DFT results

| Crystal | System | Method | Remark | Result |
|---|---|---|---|---|
| a-InGaZnO4 | O atom (bonded to 2 In and 2 Zn; 3.48 Å from the defect) at interstitial H (charge +1; as a hydroxyl; nearest metals Zn at 2.3 Å, In at 2.5 Å, In at 2.6 Å, Ga at 2.8 Å and Zn at 3.0 Å) | r2SCAN | such values missed their lab check; a learned potential made the glass | ¹⁷O NMR quadrupolar coupling parameter C_Q -3.50 MHz; asymmetry parameter of the nuclear quadrupole interaction 0.24 |
| amorphous In-Ga-Zn oxide (In:Ga:Zn = 1:3:2) | O atom (bonded to 2 Ga and 1 Zn at 1.85 to 2.04 Å) (the lower in coupling of 2 such), defect-free, quenched sample 7 | HSE06 on r2SCAN geometries | such values missed their lab check; a learned potential made the glass | ¹⁷O NMR quadrupolar coupling parameter C_Q 4.27 MHz |
| non-crystalline In-Ga oxide of metal composition In:Ga = 1:5 | O atom (bonded to 2 In and 2 Ga; 3.64 Å from the defect) at an O vacancy (charge 0; the missing O was bonded to 3 Ga; nearest metals Ga at 1.5 Å, Ga at 1.6 Å, Ga at 2.3 Å, In at 3.1 Å and Ga at 3.4 Å) | HSE06 on r2SCAN geometries | such values missed their lab check; a learned potential made the glass; the sign means little, as η is near 1 | ¹⁷O NMR quadrupolar coupling parameter C_Q -2.08 MHz |
| a-Ga2O3 | O atom (bonded to 3 Ga; 3.94 Å from the defect) at interstitial H (charge -1; as a hydroxyl; nearest metals Ga at 2.4 Å, Ga at 2.7 Å, Ga at 3.6 Å, Ga at 3.7 Å and Ga at 3.7 Å) | r2SCAN | such values missed their lab check; a learned potential made the glass; metals trap two of the electrons, and in HSE06 such forms are almost never as stable as charge +1 | ¹⁷O NMR quadrupolar coupling parameter C_Q 5.71 MHz; asymmetry parameter of the nuclear quadrupole interaction 0.44 |
| amorphous In-Ga-Zn oxide (In:Ga:Zn = 4:2:3) | O atom (bonded to 1 In, 1 Ga and 1 Zn; 3.11 Å from the defect) at an O vacancy (charge 0; the missing O was bonded to 2 In and 2 Ga; nearest metals Ga at 1.5 Å, Ga at 1.9 Å, In at 2.4 Å, In at 2.5 Å and Zn at 3.5 Å) | LAK on r2SCAN geometries | such values missed their lab check; a learned potential made the glass; it may ionize in a larger cell | ¹⁷O NMR quadrupolar coupling parameter C_Q 3.73 MHz |
| amorphous In-Ga-Zn oxide (In:Ga:Zn = 5:1:6) | O atom (bonded to 2 In, 1 Ga and 1 Zn at 2.02 to 2.22 Å), defect-free, quenched sample 1 | r2SCAN | such values missed their lab check; a learned potential made the glass | ¹⁷O NMR quadrupolar coupling parameter C_Q -2.16 MHz; asymmetry parameter of the nuclear quadrupole interaction 0.35 |
| amorphous In-Ga-Zn oxide (In:Ga:Zn = 1:1:2) | O atom (bonded to 2 Ga and 1 Zn at 1.83 to 2.00 Å), defect-free, quenched sample 1 | r2SCAN with semicore states | such values missed their lab check; a learned potential made the glass | ¹⁷O NMR quadrupolar coupling parameter C_Q 4.78 MHz |
| amorphous In-Ga-Zn-O (In:Ga:Zn = 2:1:1) | O atom (bonded to 3 In and 1 Zn; to 2 In and 1 Zn without the defect; 2.54 Å from the defect) at interstitial H (charge -1; as H on metal; nearest metals Zn at 1.6 Å, In at 2.0 Å, In at 2.4 Å, Zn at 2.8 Å and Ga at 3.7 Å) | HSE06 on r2SCAN geometries | such values missed their lab check; a learned potential made the glass; usually not the lowest form at this charge; includes a lasting rearrangement of the glass | ¹⁷O NMR quadrupolar coupling parameter C_Q 3.60 MHz |